First-principles data

Calculations on In2AlGaS2Te2 (space group Pm) with LDA (remark: doubtful: it includes the strain energy of another functional's geometry) yield an enthalpy of mixing ΔH_mix from the Pm end members InGaSTe and InAlSTe of 14.90 meV/atom.